Simulation summary

r²SCAN+D3(BJ) gives Te substituting for S (next to 2 Cu and 1 V) in RbCu2VS4 (Ama2) (1 in 16) a ΔE_sub of 1.16 eV. r²SCAN+D3(BJ)-ATM predicts that Zr-site Ti (TiZr) in hexagonal HfZr2B6 (P6/mmm) (substituted fraction x = 1/12) has a ΔE_sub of 0.22 eV. PBEsol gives B-site Ge (GeB) (site 4 of 4) in beta-B3Si (substituted fraction x = 1/24) a ΔE_sub of 3.02 eV. rVV10 gives B-site Ga (GaB) in cubic AlB3N4 (P-43m) (substituted fraction x = 1/12) (remark: doubtful: it includes the strain energy of another functional's geometry) a ΔE_sub of 1.80 eV. r2SCAN gives Co-site Cu (CuCo) (site 1 of 3) in monoclinic IrCo5Al6 (C2/m) (substituted fraction x = 1/15) a ΔE_sub of 1.00 eV. r²SCAN+rVV10 gives Co substituting for Ni (site 1 of 2) in PtNi2Cu3Al6 (P4mm) (1 in 8) a ΔE_sub of 0.38 eV. MACE-MPA-0 (machine-learned potential) gives Ga-site Ge (GeGa) in tetragonal AgGa2AsSe2 (I-4m2) (substituted fraction x = 1/10) a ΔE_sub of 0.97 eV. MS-B86bl predicts that Hf substituting for Ta in Ta3Al2C (P4132) (1 in 12) (remark: doubtful: it includes the strain energy of another functional's geometry) has a ΔE_sub of -0.23 eV. HSE06 gives Sn-site Ga (GaSn) in hexagonal Zr5ZnSn3 (P6_3/mcm) (substituted fraction x = 1/12) (remark: doubtful: it includes the strain energy of another functional's geometry) a ΔE_sub of 0.43 eV. PET-OMat-S (machine-learned potential) gives Se-site Br (BrSe) (next to 2 Cu and 2 Ge) in orthorhombic copper germanium selenide (Imm2) (substituted fraction x = 1/15) a ΔE_sub of 0.37 eV. PBEsol predicts that Sb-site Ge (GeSb) in tetragonal Au2In2SnSb (P-4m2) (substituted fraction x = 1/4) has a ΔE_sub of 0.08 eV. HSE06 gives vanadium-site Ta (Ta_V) in tetragonal VAgGa (P4/nmm) (substituted fraction x = 1/8) a ΔE_sub of 0.49 eV. PET-OMat-S (machine-learned potential) predicts that Fe-site Cu (CuFe) in tetragonal W2FeB2 (P4/mbm) (substituted fraction x = 1/6) has a ΔE_sub of 1.08 eV. r2SCAN predicts that Sn-site Sb (SbSn) in tetragonal Ca3Ir4Sn4 (I-42m) (substituted fraction x = 1/12) has a ΔE_sub of -0.30 eV. HSE06 predicts that La substituting for Ca in Cs2Ca2PAs (P4mm) (1 in 8) (remark: doubtful: it includes the strain energy of another functional's geometry) has a ΔE_sub of 0.70 eV. PET-OMat-S (machine-learned potential) gives a Sc substitutional (ScFe) in epsilon-iron (substituted fraction x = 1/36) (remark: doubtful: it relaxed to a cell whose proportions differ from the given one's by over 8%) a ΔE_sub of 0.95 eV. HSE06 predicts that Se-site Bi (BiSe) (site 1 of 2) in orthorhombic BeCdSe2 (Pna2_1) (substituted fraction x = 1/16) has a ΔE_sub of 3.37 eV. r²SCAN+SOC gives Se-site P (PSe) (next to 1 Ge, 3 Li and 2 Zr) in monoclinic Li2GeZrSe4 (P2/m) (substituted fraction x = 1/16) (remark: doubtful: it includes the strain energy of another functional's geometry) a ΔE_sub of 1.41 eV. r2SCAN predicts that Rh substituting for Sr in infinite-layer SrCuO2 (P4/mmm) (1 in 8) has a ΔE_sub of 6.43 eV. r2SCAN predicts that S-site Se (SeS) (6-fold site) in ikunolite (Bi4S3) (substituted fraction x = 1/12) (remark: doubtful: it includes the strain energy of another functional's geometry) has a ΔE_sub of 0.09 eV. r2SCAN predicts that Hg substituting for Ga in LaAuGa2Al4 (P4/mmm) (1 in 8) has a ΔE_sub of 0.21 eV. PBEsol gives Mo-site Ni (NiMo) in powellite (calcium molybdate) (substituted fraction x = 1/4) (remark: doubtful: it relaxed to a cell whose proportions differ from the given one's by over 8%) a ΔE_sub of 10.15 eV. HSE06 gives N substituting for C (next to 5 Al) in Al4Zr2C5 (R-3m) (1 in 15) a ΔE_sub of -3.45 eV. r2SCAN predicts that La-site Hf (HfLa) in orthorhombic lanthanum lutetium oxide (Pnma) (substituted fraction x = 1/8) has a ΔE_sub of 3.25 eV. r2SCAN gives Zn-site Bi (BiZn) in orthorhombic Mg2ZnS2Se (Cmc2_1) (substituted fraction x = 1/8) a ΔE_sub of 3.12 eV. PBEsol predicts that Pb substituting for Ge in rutile GeO2 (P42/mnm) (1 in 8) has a ΔE_sub of 3.83 eV. PET-MAD-S 1.6 (machine-learned potential) predicts that As substituting for In in L12 Pt3In (Pm-3m) (1 in 8) has a ΔE_sub of 1.57 eV. r2SCAN gives Te-site As (AsTe) in rhombohedral Ge7S2Se4Te (R3m) (substituted fraction x = 1/4) a ΔE_sub of 0.22 eV. PET-OMat-S (machine-learned potential) gives Pt substituting for Al in hcp Al (P63/mmc) (1 in 36) a ΔE_sub of -1.79 eV. PBEsol gives N-site Si (SiN) (next to 3 In and 1 Sc) in trigonal Sc2In3AlN6 (P31m) (substituted fraction x = 1/18) a ΔE_sub of 4.34 eV. PBEsol gives Hg-site Au (AuHg) in monoclinic RbHgSbSe3 (P2_1/c) (substituted fraction x = 1/4) a ΔE_sub of 1.10 eV. MACE-MPA-0 (machine-learned potential) predicts that Pt-site Fe (FePt) in rhombohedral BaPtZnIn (R3m) (substituted fraction x = 1/8) has a ΔE_sub of 2.63 eV.